Relaxed structures from a DFT study of the reaction NH3(g) + CH3* → NH2* + CH4(g) (exchange with a surface group; the molecule's H atom bonds to the surface group's C atom, and the rest of the molecule stays on the surface) at a surface Ga atom on otherwise clean GaN(10-10), with one In atom in the nearest like top site that isn't bonded to the site

They can include metastable forms and reference structures, such as a clean host or a free molecule. Learned potentials proposed many of the starting structures, and made any amorphous part.

A slab (CGa47H23InN49), relaxed in r2SCAN+rVV10 with the first 48 atoms held:
121
Lattice="12.7076 0 0 0 10.3482 0 0 0 25" pbc="T T F"
H 0 4.658 6
H 3.177 4.658 6
H 6.354 4.658 6
H 9.531 4.658 6
H 0 9.832 6
H 3.177 9.832 6
H 6.354 9.832 6
H 9.531 9.832 6
H 0 2.281 6.529
H 3.177 2.281 6.529
H 6.354 2.281 6.529
H 9.531 2.281 6.529
H 0 7.455 6.529
H 3.177 7.455 6.529
H 6.354 7.455 6.529
H 9.531 7.455 6.529
Ga 0 0 7.483
Ga 3.177 0 7.483
Ga 6.354 0 7.483
Ga 9.531 0 7.483
N 0 1.949 7.483
N 3.177 1.949 7.483
N 6.354 1.949 7.483
N 9.531 1.949 7.483
Ga 0 5.174 7.483
Ga 3.177 5.174 7.483
Ga 6.354 5.174 7.483
Ga 9.531 5.174 7.483
N 0 7.123 7.483
N 3.177 7.123 7.483
N 6.354 7.123 7.483
N 9.531 7.123 7.483
Ga 1.589 2.587 8.4
Ga 4.765 2.587 8.4
Ga 7.942 2.587 8.4
Ga 11.119 2.587 8.4
N 1.589 4.536 8.4
N 4.765 4.536 8.4
N 7.942 4.536 8.4
N 11.119 4.536 8.4
Ga 1.589 7.761 8.4
Ga 4.765 7.761 8.4
Ga 7.942 7.761 8.4
Ga 11.119 7.761 8.4
N 1.589 9.71 8.4
N 4.765 9.71 8.4
N 7.942 9.71 8.4
N 11.119 9.71 8.4
N 1.597 1.934 10.229
N 4.765 1.925 10.208
N 7.932 1.928 10.218
N 11.119 1.93 10.219
Ga 1.587 5.132 10.245
Ga 4.762 5.137 10.235
Ga 7.943 5.133 10.24
N 1.594 7.094 10.219
N 4.767 7.095 10.216
N 7.937 7.097 10.221
N 11.118 7.092 10.217
Ga 1.59 10.318 10.242
Ga 4.768 10.314 10.239
Ga 7.94 10.312 10.244
Ga 11.117 10.313 10.243
Ga 11.123 5.127 10.254
Ga 0.007 2.583 11.121
Ga 6.33 2.564 11.137
Ga 9.521 2.581 11.098
Ga 0.001 7.761 11.093
Ga 3.188 7.769 11.108
Ga 6.343 7.769 11.114
Ga 9.529 7.761 11.096
N 3.178 9.697 11.145
Ga 3.201 2.568 11.153
N 0.011 4.525 11.193
N 3.181 4.517 11.175
N 6.343 4.512 11.156
N 9.527 4.52 11.173
N -0.001 9.694 11.154
N 6.355 9.7 11.158
N 9.531 9.697 11.166
N 3.296 1.893 12.968
N 6.356 1.92 12.99
N 9.505 1.907 12.992
N 12.618 1.877 12.975
Ga 6.396 5.137 13.006
Ga 3.139 5.165 13.021
N 3.185 7.104 12.978
N 6.354 7.073 12.984
N 9.53 7.076 12.987
N 12.701 7.104 12.986
Ga 9.527 5.135 13.095
Ga 0.003 5.16 13.113
Ga 3.221 10.306 13.055
Ga 6.343 10.316 13.079
Ga 9.523 10.309 13.092
Ga 12.687 10.294 13.069
Ga 7.923 2.724 13.623
Ga 11.077 2.732 13.619
Ga 1.593 7.919 13.615
Ga 7.939 7.903 13.603
Ga 11.109 7.905 13.627
N 4.769 4.498 13.842
Ga 4.775 7.858 13.765
In 1.613 2.673 13.924
N 7.93 4.523 13.917
N 11.119 4.522 13.91
N 1.599 9.722 13.88
N 4.777 9.683 13.892
N 7.935 9.687 13.897
N 11.109 9.689 13.91
Ga 4.81 2.512 14.015
N 1.608 4.716 14.035
H 4.776 4.787 14.818
N 4.743 7.267 15.78
C 4.729 2.092 15.936
H 4.287 1.103 16.073
H 5.558 6.749 16.095
H 3.912 6.751 16.058
H 4.735 8.17 16.251
H 5.728 2.072 16.382
H 4.136 2.829 16.487

A slab (CGa47H23InN49), relaxed in r2SCAN+rVV10 with the first 48 atoms held:
121
Lattice="12.7076 0 0 0 10.3482 0 0 0 25" pbc="T T F"
H 0 4.658 6
H 3.177 4.658 6
H 6.354 4.658 6
H 9.531 4.658 6
H 0 9.832 6
H 3.177 9.832 6
H 6.354 9.832 6
H 9.531 9.832 6
H 0 2.281 6.529
H 3.177 2.281 6.529
H 6.354 2.281 6.529
H 9.531 2.281 6.529
H 0 7.455 6.529
H 3.177 7.455 6.529
H 6.354 7.455 6.529
H 9.531 7.455 6.529
Ga 0 0 7.483
Ga 3.177 0 7.483
Ga 6.354 0 7.483
Ga 9.531 0 7.483
N 0 1.949 7.483
N 3.177 1.949 7.483
N 6.354 1.949 7.483
N 9.531 1.949 7.483
Ga 0 5.174 7.483
Ga 3.177 5.174 7.483
Ga 6.354 5.174 7.483
Ga 9.531 5.174 7.483
N 0 7.123 7.483
N 3.177 7.123 7.483
N 6.354 7.123 7.483
N 9.531 7.123 7.483
Ga 1.589 2.587 8.4
Ga 4.765 2.587 8.4
Ga 7.942 2.587 8.4
Ga 11.119 2.587 8.4
N 1.589 4.536 8.4
N 4.765 4.536 8.4
N 7.942 4.536 8.4
N 11.119 4.536 8.4
Ga 1.589 7.761 8.4
Ga 4.765 7.761 8.4
Ga 7.942 7.761 8.4
Ga 11.119 7.761 8.4
N 1.589 9.71 8.4
N 4.765 9.71 8.4
N 7.942 9.71 8.4
N 11.119 9.71 8.4
N 1.599 1.935 10.229
N 4.774 1.93 10.212
N 7.93 1.929 10.216
N 11.112 1.933 10.22
Ga 1.587 5.126 10.246
Ga 4.765 5.131 10.238
Ga 7.943 5.124 10.242
N 1.588 7.092 10.218
N 4.766 7.095 10.217
N 7.942 7.092 10.217
N 11.119 7.091 10.218
Ga 1.588 10.321 10.243
Ga 4.768 10.323 10.239
Ga 7.942 10.321 10.237
Ga 11.117 10.32 10.24
Ga 11.119 5.123 10.255
Ga 0.004 2.581 11.116
Ga 9.505 2.582 11.122
Ga 3.176 7.772 11.088
Ga 6.357 7.763 11.091
Ga 9.531 7.753 11.099
Ga 12.706 7.761 11.097
Ga 3.206 2.568 11.152
Ga 6.346 2.568 11.166
N 0.009 4.523 11.188
N 3.182 4.519 11.176
N 6.343 4.516 11.159
N 9.526 4.523 11.171
N 3.179 9.698 11.151
N 6.359 9.696 11.158
N 9.528 9.69 11.159
N 12.704 9.693 11.154
N 3.295 1.896 12.972
N 6.366 1.933 12.999
N 9.495 1.91 12.982
N 12.623 1.873 12.968
Ga 6.417 5.11 13.022
Ga 3.145 5.157 13.027
N 3.182 7.101 12.978
N 6.362 7.067 12.983
N 9.524 7.076 12.992
N 12.701 7.105 12.99
Ga 9.503 5.119 13.099
Ga 12.701 5.158 13.106
Ga 3.198 10.319 13.063
Ga 6.357 10.343 13.055
Ga 9.535 10.318 13.056
Ga 12.684 10.294 13.07
Ga 11.072 2.728 13.592
Ga 1.59 7.914 13.637
Ga 4.78 7.914 13.589
Ga 7.941 7.898 13.624
Ga 11.105 7.902 13.629
In 1.606 2.681 13.921
Ga 7.932 2.664 13.85
N 4.769 4.508 13.853
N 7.932 4.518 13.936
N 11.113 4.515 13.9
N 1.592 9.72 13.884
N 4.784 9.687 13.884
N 7.942 9.694 13.913
N 11.101 9.689 13.913
Ga 4.815 2.526 14.007
N 1.601 4.719 14.018
H 4.775 4.828 14.822
H 7.987 0.633 15.285
N 7.978 1.629 15.612
C 4.702 2.087 15.932
H 5.009 1.056 16.115
H 7.151 1.779 16.183
H 8.797 1.807 16.185
H 3.665 2.168 16.279
H 5.283 2.775 16.555

A slab (CGa47H23InN49), relaxed in r2SCAN+rVV10 with the first 48 atoms held:
121
Lattice="12.7076 0 0 0 10.3482 0 0 0 25" pbc="T T F"
H 0 4.658 6
H 3.177 4.658 6
H 6.354 4.658 6
H 9.531 4.658 6
H 0 9.832 6
H 3.177 9.832 6
H 6.354 9.832 6
H 9.531 9.832 6
H 0 2.281 6.529
H 3.177 2.281 6.529
H 6.354 2.281 6.529
H 9.531 2.281 6.529
H 0 7.455 6.529
H 3.177 7.455 6.529
H 6.354 7.455 6.529
H 9.531 7.455 6.529
Ga 0 0 7.483
Ga 3.177 0 7.483
Ga 6.354 0 7.483
Ga 9.531 0 7.483
N 0 1.949 7.483
N 3.177 1.949 7.483
N 6.354 1.949 7.483
N 9.531 1.949 7.483
Ga 0 5.174 7.483
Ga 3.177 5.174 7.483
Ga 6.354 5.174 7.483
Ga 9.531 5.174 7.483
N 0 7.123 7.483
N 3.177 7.123 7.483
N 6.354 7.123 7.483
N 9.531 7.123 7.483
Ga 1.589 2.587 8.4
Ga 4.765 2.587 8.4
Ga 7.942 2.587 8.4
Ga 11.119 2.587 8.4
N 1.589 4.536 8.4
N 4.765 4.536 8.4
N 7.942 4.536 8.4
N 11.119 4.536 8.4
Ga 1.589 7.761 8.4
Ga 4.765 7.761 8.4
Ga 7.942 7.761 8.4
Ga 11.119 7.761 8.4
N 1.589 9.71 8.4
N 4.765 9.71 8.4
N 7.942 9.71 8.4
N 11.119 9.71 8.4
N 1.599 1.935 10.229
N 4.774 1.93 10.212
N 7.93 1.929 10.216
N 11.112 1.933 10.22
Ga 1.587 5.126 10.246
Ga 4.765 5.131 10.238
Ga 7.943 5.124 10.242
N 1.588 7.092 10.218
N 4.766 7.095 10.217
N 7.942 7.092 10.217
N 11.119 7.091 10.218
Ga 1.588 10.321 10.243
Ga 4.769 10.323 10.239
Ga 7.942 10.321 10.237
Ga 11.117 10.32 10.24
Ga 11.119 5.123 10.255
Ga 0.004 2.582 11.116
Ga 9.505 2.582 11.122
Ga 3.176 7.772 11.088
Ga 6.357 7.764 11.092
Ga 9.531 7.753 11.099
Ga 12.706 7.761 11.097
Ga 3.206 2.568 11.152
Ga 6.346 2.568 11.166
N 0.009 4.524 11.188
N 3.182 4.519 11.176
N 6.343 4.517 11.159
N 9.526 4.523 11.171
N 3.179 9.698 11.151
N 6.359 9.696 11.159
N 9.528 9.691 11.159
N 12.704 9.694 11.154
N 3.295 1.897 12.972
N 6.366 1.934 12.999
N 9.495 1.91 12.982
N 12.623 1.874 12.968
Ga 6.417 5.111 13.022
Ga 3.145 5.157 13.027
N 3.182 7.102 12.978
N 6.362 7.068 12.983
N 9.524 7.076 12.992
N 12.701 7.106 12.99
Ga 9.503 5.119 13.099
Ga 12.702 5.158 13.107
Ga 3.199 10.319 13.063
Ga 6.358 10.343 13.056
Ga 9.534 10.318 13.057
Ga 12.683 10.294 13.07
Ga 11.072 2.728 13.592
Ga 1.59 7.915 13.637
Ga 4.78 7.914 13.589
Ga 7.941 7.898 13.624
Ga 11.105 7.902 13.63
Ga 7.932 2.664 13.849
In 1.606 2.68 13.922
N 4.769 4.508 13.853
N 7.931 4.518 13.936
N 11.113 4.516 13.899
N 1.592 9.721 13.884
N 4.784 9.687 13.884
N 7.942 9.693 13.913
N 11.101 9.69 13.913
Ga 4.815 2.526 14.007
N 1.601 4.719 14.018
H 4.776 4.828 14.822
H 7.99 0.637 15.291
N 7.98 1.633 15.615
C 4.703 2.088 15.932
H 5.015 1.058 16.116
H 7.154 1.782 16.186
H 8.799 1.813 16.186
H 3.666 2.164 16.279
H 5.281 2.78 16.554

A slab (CGa47H23InN49), relaxed in r2SCAN+rVV10 with the first 48 atoms held:
121
Lattice="12.7076 0 0 0 10.3482 0 0 0 25" pbc="T T F"
H 0 4.658 6
H 3.177 4.658 6
H 6.354 4.658 6
H 9.531 4.658 6
H 0 9.832 6
H 3.177 9.832 6
H 6.354 9.832 6
H 9.531 9.832 6
H 0 2.281 6.529
H 3.177 2.281 6.529
H 6.354 2.281 6.529
H 9.531 2.281 6.529
H 0 7.455 6.529
H 3.177 7.455 6.529
H 6.354 7.455 6.529
H 9.531 7.455 6.529
Ga 0 0 7.483
Ga 3.177 0 7.483
Ga 6.354 0 7.483
Ga 9.531 0 7.483
N 0 1.949 7.483
N 3.177 1.949 7.483
N 6.354 1.949 7.483
N 9.531 1.949 7.483
Ga 0 5.174 7.483
Ga 3.177 5.174 7.483
Ga 6.354 5.174 7.483
Ga 9.531 5.174 7.483
N 0 7.123 7.483
N 3.177 7.123 7.483
N 6.354 7.123 7.483
N 9.531 7.123 7.483
Ga 1.589 2.587 8.4
Ga 4.765 2.587 8.4
Ga 7.942 2.587 8.4
Ga 11.119 2.587 8.4
N 1.589 4.536 8.4
N 4.765 4.536 8.4
N 7.942 4.536 8.4
N 11.119 4.536 8.4
Ga 1.589 7.761 8.4
Ga 4.765 7.761 8.4
Ga 7.942 7.761 8.4
Ga 11.119 7.761 8.4
N 1.589 9.71 8.4
N 4.765 9.71 8.4
N 7.942 9.71 8.4
N 11.119 9.71 8.4
N 1.597 1.934 10.229
N 4.765 1.925 10.208
N 7.932 1.928 10.218
N 11.119 1.93 10.219
Ga 1.587 5.132 10.245
Ga 4.762 5.137 10.235
Ga 7.943 5.133 10.24
N 1.594 7.094 10.219
N 4.767 7.095 10.216
N 7.937 7.097 10.221
N 11.118 7.092 10.217
Ga 1.59 10.318 10.242
Ga 4.768 10.314 10.239
Ga 7.94 10.312 10.244
Ga 11.117 10.313 10.243
Ga 11.123 5.127 10.254
Ga 0.007 2.584 11.121
Ga 6.33 2.564 11.137
Ga 9.521 2.581 11.098
Ga 0.001 7.761 11.093
Ga 3.188 7.769 11.108
Ga 6.343 7.769 11.114
Ga 9.529 7.761 11.096
N 3.178 9.697 11.145
Ga 3.201 2.568 11.153
N 0.011 4.525 11.193
N 3.181 4.517 11.175
N 6.343 4.512 11.156
N 9.527 4.52 11.173
N -0.001 9.694 11.154
N 6.355 9.7 11.158
N 9.531 9.697 11.166
N 3.296 1.893 12.968
N 6.356 1.92 12.99
N 9.505 1.907 12.992
N 12.618 1.877 12.975
Ga 6.396 5.137 13.006
Ga 3.139 5.165 13.021
N 3.185 7.104 12.978
N 6.354 7.073 12.984
N 9.53 7.076 12.987
N 12.701 7.104 12.986
Ga 9.527 5.135 13.094
Ga 0.003 5.16 13.113
Ga 3.221 10.306 13.055
Ga 6.343 10.316 13.079
Ga 9.523 10.309 13.092
Ga 12.687 10.295 13.069
Ga 7.923 2.724 13.623
Ga 11.077 2.732 13.619
Ga 1.593 7.919 13.615
Ga 7.939 7.903 13.603
Ga 11.109 7.905 13.627
N 4.769 4.498 13.842
Ga 4.775 7.857 13.765
In 1.613 2.673 13.924
N 7.93 4.523 13.917
N 11.119 4.522 13.91
N 1.599 9.722 13.88
N 4.777 9.683 13.892
N 7.935 9.687 13.897
N 11.109 9.689 13.91
Ga 4.81 2.512 14.015
N 1.608 4.716 14.035
H 4.776 4.787 14.818
N 4.74 7.268 15.78
C 4.73 2.094 15.936
H 4.308 1.098 16.074
H 5.554 6.75 16.098
H 3.908 6.754 16.057
H 4.732 8.171 16.25
H 5.726 2.098 16.387
H 4.118 2.821 16.482

A slab (Ga47H19InN49), relaxed in r2SCAN+rVV10 with the first 48 atoms held:
116
Lattice="12.7076 0 0 0 10.3482 0 0 0 25" pbc="T T F"
H 0 4.658 6
H 3.177 4.658 6
H 6.354 4.658 6
H 9.531 4.658 6
H 0 9.832 6
H 3.177 9.832 6
H 6.354 9.832 6
H 9.531 9.832 6
H 0 2.281 6.529
H 3.177 2.281 6.529
H 6.354 2.281 6.529
H 9.531 2.281 6.529
H 0 7.455 6.529
H 3.177 7.455 6.529
H 6.354 7.455 6.529
H 9.531 7.455 6.529
Ga 0 0 7.483
Ga 3.177 0 7.483
Ga 6.354 0 7.483
Ga 9.531 0 7.483
N 0 1.949 7.483
N 3.177 1.949 7.483
N 6.354 1.949 7.483
N 9.531 1.949 7.483
Ga 0 5.174 7.483
Ga 3.177 5.174 7.483
Ga 6.354 5.174 7.483
Ga 9.531 5.174 7.483
N 0 7.123 7.483
N 3.177 7.123 7.483
N 6.354 7.123 7.483
N 9.531 7.123 7.483
Ga 1.589 2.587 8.4
Ga 4.765 2.587 8.4
Ga 7.942 2.587 8.4
Ga 11.119 2.587 8.4
N 1.589 4.536 8.4
N 4.765 4.536 8.4
N 7.942 4.536 8.4
N 11.119 4.536 8.4
Ga 1.589 7.761 8.4
Ga 4.765 7.761 8.4
Ga 7.942 7.761 8.4
Ga 11.119 7.761 8.4
N 1.589 9.71 8.4
N 4.765 9.71 8.4
N 7.942 9.71 8.4
N 11.119 9.71 8.4
N 1.578 1.927 10.207
N 4.777 1.926 10.195
N 7.93 1.932 10.235
N 11.132 1.935 10.238
Ga 1.578 5.127 10.244
Ga 4.763 5.136 10.233
Ga 7.944 5.126 10.246
N 1.582 7.09 10.215
N 4.773 7.095 10.216
N 7.94 7.093 10.223
N 11.119 7.092 10.221
Ga 1.581 10.317 10.238
Ga 4.767 10.318 10.236
Ga 7.944 10.316 10.247
Ga 11.121 10.318 10.248
Ga 11.128 5.121 10.259
Ga 3.177 2.577 11.092
Ga 6.323 2.566 11.149
Ga 9.531 2.581 11.113
Ga 3.174 7.754 11.08
Ga 6.355 7.773 11.098
Ga 9.534 7.761 11.104
Ga 12.705 7.762 11.107
N 3.177 9.673 11.121
Ga 0.032 2.579 11.173
N 0.01 4.519 11.193
N 3.183 4.527 11.159
N 6.339 4.513 11.169
N 9.526 4.52 11.175
N -0.001 9.697 11.165
N 6.353 9.707 11.171
N 9.53 9.698 11.167
N 3.255 1.877 12.828
N 9.513 1.91 13.008
Ga 3.109 5.145 13.019
Ga 6.389 5.134 13.024
N 0 7.09 12.993
N 3.186 7.094 12.975
N 6.349 7.077 12.998
N 9.527 7.078 12.995
Ga 3.184 10.318 12.998
N 6.33 1.928 13.058
N 12.688 1.894 13.051
Ga 0.025 5.128 13.125
Ga 9.535 5.134 13.095
Ga 6.357 10.325 13.096
Ga 9.531 10.309 13.095
Ga 12.696 10.311 13.089
Ga 7.933 2.73 13.647
Ga 11.112 2.724 13.642
Ga 1.591 7.91 13.636
Ga 4.762 7.933 13.6
Ga 7.944 7.903 13.628
Ga 11.119 7.897 13.631
Ga 4.688 2.538 13.885
N 4.76 4.491 13.863
N 7.931 4.529 13.912
N 11.118 4.519 13.906
N 1.607 9.715 13.883
N 4.754 9.713 13.894
N 7.939 9.69 13.902
N 11.113 9.684 13.908
N 1.61 4.673 14.022
In 1.733 2.606 14.143
H 4.744 4.808 14.832
N 3.598 2.16 15.503
H 3.649 1.169 15.738
H 3.741 2.682 16.361
